## EtOH adsorbed on bare InP(110), coverage 0.68 per nm², intact
r²SCAN+rVV10 results
shortest bond from adsorbate O to surface In: 2.31 Å
largest change in C-O bond length on adsorption: 0.024 Å
largest change in O-H bond length on adsorption: 0.020 Å